First-principles data

compound & case & theory & remark & result \\
\hline
amorphous HfO2 with 6.7 OH per 100 Å² of surface & reaction O-H* + Hf(NMe2)4 → O-Hf(NMe2)3* + HNMe2 (Hf(NMe2)4 = tetrakis(dimethylamido)hafnium) at a full inhibitor layer of (dimethylamino)dimethyl(3,3,3-trifluoropropyl)silane (bound by SiMe2(C2H4CF3)(NMe2) + H* → SiC5H10F3* + C2H7N; 1.7 per nm²), less one molecule per cell,, lateral cell area 1.19 nm², under 10 Pa of gas & transition-state theory on r²SCAN+rVV10 & not checked against measurements; from a constrained structure, not a true saddle; one patch of a glass that a learned potential made; the true top may be higher; with estimated vibrations & log10(ν / s⁻¹) of the reaction out of the adsorbed state at 250 °C 9.9; log10 of the forward rate constant from the adsorbed state (s⁻¹) at 250 °C 9.4; log10 of the probability of reaction per gas-surface collision at 250 °C -0.5 \\
bare Ru(0001) surface & reaction [C8H18O3P]* + HfCl4 → Cl* + [C8H18O3P]HfCl3* at a full inhibitor layer of octylphosphonic acid (bound by OctPO3H2 → PC8H18O3* + ½ H2; 5.7 per nm²), lateral cell area 1.57 nm², under 10 Pa of gas & transition-state theory on r²SCAN+rVV10 & not checked against measurements; a lower path may exist; from a constrained structure, not a true saddle; the top may be a constrained point on the way into the layer; with estimated vibrations & log10(ν / s⁻¹) of the reaction out of the adsorbed state at 250 °C 12.4; log10 of the forward rate constant from the adsorbed state (s⁻¹) at 250 °C -21.5 \\
bare Cu(111) surface & reaction HfCp2Me2 → Hf(C5H5)2Me* + Me* (HfCp2Me2 = bis(cyclopentadienyl)dimethylhafnium) at a full inhibitor layer of butanethiol (bound by BuSH → C4H9S* + ½ H2; 6.1 per nm²), less one molecule per cell,, lateral cell area 1.48 nm², under 10 Pa of gas & transition-state theory on r²SCAN+rVV10 & not checked against measurements; from a constrained structure, not a true saddle; with estimated vibrations & log10(ν / s⁻¹) of the reaction out of the adsorbed state at 250 °C 12.0; log10 of the forward rate constant from the adsorbed state (s⁻¹) at 250 °C -24.4 \\
clean TiN(100) & reaction Mo(CO)6 → Mo(CO)5* + CO* at a full inhibitor layer of methanethiol (bound by MeSH → CH3S* + ½ H2; 6.2 per nm²), less one molecule per cell,, lateral cell area 1.78 nm², under 10 Pa of gas & transition-state theory on r²SCAN+rVV10 & not checked against measurements; with estimated vibrations & log10(ν / s⁻¹) of the reaction out of the adsorbed state at 250 °C 10.6; log10 of the forward rate constant from the adsorbed state (s⁻¹) at 250 °C -2.5 \\